Th at the Ir(111)/α-Al2O3(0001) coincidence interface with Al-terminated α-Al2O3, most stable site, one solute atom per 0.77 nm², matched at 3:1 surface cells, rotated by 30°, Al2O3 strained by -1.1% and -1.1% by r2SCAN meta-GGA (remark: an idealized interface, with no sites tried inside the Al2O3) => shortest Th-O distance from the solute 2.23 Å, shortest Th-Ir distance from the solute 2.73 Å, shortest Th-Al distance from the solute 2.85 Å, Bader charge of the Th solute 1.97 e, Voronoi volume of the Th solute 16.8 Å³